MgHgS$_{2}$ (P-4m2) was studied in DFT-PBEsol (remark: doubtful), where its orientationally averaged electronic relative permittivity ε$_{r}$,∞ equals 6.441 and its static refractive index n(0) averaged over directions equals 2.538.